Crystal & Symmetry & Theory & ΔE$_{RPA}$ relative to the competing phase mixture [meV/atom] \\
\hline
Sc$_{3}$Rb$_{3}$Po$_{2}$Se$_{4}$ & C2/m & the RPA on the rivals' mixture (on r2SCAN's orbitals) & 32 \\
Ti$_{2}$Sc$_{2}$N$_{3}$ & R$\bar{3}$m & the RPA on the rivals' mixture (on r2SCAN's orbitals) & 61 \\
TiCuAg2 & P4/nmm & the RPA on the rivals' mixture (on r2SCAN's orbitals) & 23 \\
HfMgO$_{3}$ & R3c & the RPA on the rivals' mixture (on r2SCAN's orbitals) & 36 \\